First-principles data

wurtzite aluminum nitride, Va$_{N}$-Ge$_{Al}$ pair, charge +1, spin 1/2, about Cs symmetry, nucleus: Ge with 3 N at 1.93 Å, part of the defect and with the most spin / DD-PBE0 on HSE06 geometries (remark: the isotropic part lacks core polarization) / isotropic ⁷³Ge hyperfine coupling a: -413 MHz / axial ⁷³Ge hyperfine coupling b (A∥ = a + 2b): -9.58 MHz
amorphous SiO2 with 4.1 OH per nm², band of the antisymmetric Hf-O stretch of O bonded to C and Hf (mixed with the O-C stretch of CH3 bonded to O; one mode per cell) at the reacting site before the step O-H* + O-Hf(OMe)3* → (O)2Hf(OMe)2* + MeOH (earlier: Hf(OMe)4 monomer binds at O-H and loses OMe as MeOH), 1.5 nm² cell / rev-vdW-DF2 (remark: one small patch, and a learned potential made the glass) / mean length of the stretching bonds: 1.918 Å